Calculated properties

At the PBEsol on HSE06 geometries level, Ru substituting for Ti (Ru_Ti) in rutile TiO2 in P4_2/mnm (charge +2, spin 1, about C2 symmetry, nucleus: O with 1 Ru at 1.84 Å and 2 Ti at 2.12 to 2.13 Å, 1.84 Å from the atom with the most spin, mean of 2 alike) shows an isotropic ¹⁷O hyperfine constant A_iso of -0.44 MHz, an anisotropic ¹⁷O hyperfine coupling constant b (A∥ = a + 2b) of -9.08 MHz, a ¹⁷O quadrupolar coupling constant CQ of -2.30 MHz and a spin-up minus spin-down electron count in the atom's Voronoi cell of 0.096 electrons.
At the r2SCAN on HSE06 geometries level, N on O's site next to Si on Al's site in α-Al2O3 in R-3c (charge -1, spin 1/2, about C1 symmetry, nucleus: O with 3 Al at 1.79 to 1.91 Å, 2.37 Å from the atom with the most spin) (remark: this charge is never the stable one; in a test radical the isotropic part was over 25% off the all-electron value) shows an isotropic ¹⁷O hyperfine constant A_iso of -86.5 MHz and an anisotropic ¹⁷O hyperfine coupling constant b (A∥ = a + 2b) of -9.58 MHz.
According to PBEsol on HSE06 geometries, the B-O pair (B_Al–O_N) in w-AlN (charge 0, spin 1/2, about Cs symmetry, nucleus: O with 3 Al at 1.82 to 1.83 Å, part of the defect, 2.96 Å from the atom with the most spin) has an isotropic ¹⁷O hyperfine constant A_iso of 0.07 MHz, an anisotropic ¹⁷O hyperfine coupling constant b (A∥ = a + 2b) of -0.20 MHz, a ¹⁷O quadrupolar coupling constant CQ of 3.07 MHz and a spin-up minus spin-down electron count in the atom's Voronoi cell of 0.002 electrons.
According to PBEsol on HSE06 geometries, the Si-Si pair (Si_Hf–Si_Hf) in zircon-type HfSiO4 (charge +2, spin 1, about C1 symmetry, nucleus: O with 1 Si at 1.67 Å and 1 Hf at 2.16 Å, 2.84 Å from the atom with the most spin) has an isotropic ¹⁷O hyperfine constant A_iso of -14.8 MHz, an anisotropic ¹⁷O hyperfine coupling constant b (A∥ = a + 2b) of -44.0 MHz, a ¹⁷O quadrupolar coupling constant CQ of -8.29 MHz and a spin-up minus spin-down electron count in the atom's Voronoi cell of 0.622 electrons.